First-principles data

Calculations on one added water molecule (whole or as two hydroxyls) in amorphous In-Zn oxide (In:Zn = 1:5) (mean over sites beside voids, Fermi level at the conduction band minimum, against water vapour) with r²SCAN (remark: a learned potential made the glass; not checked against measurements, and a related check on crystals missed; without dispersion) yield a formation energy (charge 0, as two hydroxyls) of -1.22 eV and a formation energy (charge 0, as a whole molecule) of -0.30 eV.
Calculations on the N_O defect in a-In-Ga-Zn-O with a cation ratio of In:Ga:Zn = 1:3:2 (O site, original bond lengths Ga–O 1.84 Å, Zn–O 1.98 Å, Ga–O 2.01 Å, Zn–O 2.16 Å, EF at the CBM, referenced to ½N2 and ½O2) with r²SCAN (remark: a learned potential made the glass; not checked against measurements, and a related check on crystals missed; a single hole may be bound too weakly; one site in one model) yield a formation energy (charge 0) of 4.50 eV.
Calculations on Mo(CO)2 adsorbed on the Mo(110) surface precovered with 8.9 × 10^14 CO/cm² (surface cell area 1.12 nm²) with optB88-vdW//rev-vdW-DF2 (remark: the same calculation in rev-vdW-DF2 missed its lab check on clean surfaces; an adsorbed state may be short-lived) yield a formation energy (against Mo(s), CH4(g), H2O(g) and H2(g)) of 2.94 eV and a change in adsorption energy from the clean surface (positive if weaker) of 1.07 eV.
With RPBE//rev-vdW-DF2, we obtain for adsorbed O atom on Rh(111) (remark: the same calculation in rev-vdW-DF2 missed its lab check) a formation energy (against H2O(g) and H2(g)) of 0.61 eV.
With HISS, we obtain for an O vacancy near the interface of a Hf0.5Zr0.5O2 and SiO2 bilayer on Si(001), Hf0.5Zr0.5O2 outermost (0.1 Å into the amorphous Hf0.5Zr0.5O2 from interface 3, the second interface of SiO2 with Hf0.5Zr0.5O2, at a site bonded to 1 Si + 1 Zr, Fermi level at the VBM of Si, against O2 molecules) (remark: one site in one model; a lower structure may be missing; not checked against measurements) a formation energy (charge +2) of 6.33 eV.
Calculations on HfCl* on Hf/N-terminated HfN(100) with optB88-vdW//rev-vdW-DF2 (remark: the same calculation in rev-vdW-DF2 missed its lab check) yield a formation energy (against Hf(s), HCl(g) and H2(g)) of -0.98 eV.
With HSE06, we obtain for one N atom replacing one O atom in a-InGaZnO4 at a reduced density of 4.75 g/cm³ (EF at CBM, vs. ½N2 and ½O2, original O-site coordination: 1 Ga (1.84 Å) + 2 In (2.04, 2.11 Å)) (remark: a learned potential made the glass; not checked against measurements, and a related check on crystals missed; a single hole may be bound too weakly; one site in one model) a formation energy (charge 0) of 4.75 eV.
Calculations on atomic H adsorbed on Ir(111) precovered with 1.9 (MeCp) per nm² (surface cell area 1.61 nm²) with optB88-vdW//rev-vdW-DF2 (remark: the same calculation in rev-vdW-DF2 missed its lab check on clean surfaces) yield a formation energy (against H2(g)) of -0.41 eV.
Calculations on SiHN(CH3)2 on the Si-terminated (10-12) surface of TaSi2 with optB88-vdW//rev-vdW-DF2 (remark: the same calculation in rev-vdW-DF2 missed its lab check) yield a formation energy (against CH4(g), NH3(g), SiH4(g) and H2(g)) of 0.32 eV.
Calculations on the F_O defect in a-In-Ga-Zn-O with a cation ratio of In:Ga:Zn = 10:1:1 (replacing O that was bonded to In at 2.15, 2.15, 2.21 and 2.21 Å, Fermi energy at the conduction band edge, with respect to ½F2 and ½O2) with HISS (remark: a learned potential made the glass; not checked against measurements; one site in one model) yield a formation energy (charge +1) of -0.38 eV and a formation energy (charge -1) of 3.07 eV.
Calculations on CH3CC on the Si-terminated (110) surface of Mo3Si with rev-vdW-DF2 (remark: this method missed its lab check) yield a formation energy (against CH4(g) and H2(g)) of 3.31 eV.
Calculations on V_O defect in amorphous In-Ga oxide, In/Ga = 1/1 (mean over sites, Fermi level at the conduction band minimum, against ½O2) with DD-PBE0 (remark: a learned potential made the glass; not checked against measurements; some of its traps are shallow in r2SCAN, and may ionise in a larger cell) yield a formation energy (charge 0) of 3.63 eV.
Calculations on adsorbed AlH(CH3)2I on the Al-terminated γ-TiAl(110) surface with optB88-vdW//rev-vdW-DF2 (remark: the same calculation in rev-vdW-DF2 missed its lab check; an adsorbate has partly split; some starts fell apart, so it may be short-lived) yield a formation energy (against Al(s), CH4(g), HI(g) and H2(g)) of -1.34 eV.
With HSE06 (relaxed in HSE06), we obtain for the F_O defect in a-In-Ga-Zn-O with a cation ratio of In:Ga:Zn = 4:1:1 (O site with O–In bonds of 2.08, 2.12 and 2.13 Å before defect formation, εF at the CBM, μ = ½E(F2) and ½E(O2)) (remark: a learned potential made the glass; not checked against measurements; one site in one model) a formation energy (charge +1) of -1.54 eV.
With r²SCAN+rVV10//rev-vdW-DF2, we obtain for Ti(HF)(NH)F2 adsorbed on N/Ti-terminated TiN(100) (remark: the same calculation in rev-vdW-DF2 missed its lab check; some starts fell apart, so it may be short-lived) a formation energy (against Ti(s), HF(g), NH3(g) and H2(g)) of -6.14 eV.
With optB88-vdW//rev-vdW-DF2, we obtain for Ni(cyclo[C(CHCH3)CHCHCHCH]) adsorbed on Si-terminated NiSi2(111) (remark: the same calculation in rev-vdW-DF2 missed its lab check; a bond is so stretched that an adsorbate may be little more than its pieces) a formation energy (against Ni(s), CH4(g) and H2(g)) of 5.70 eV.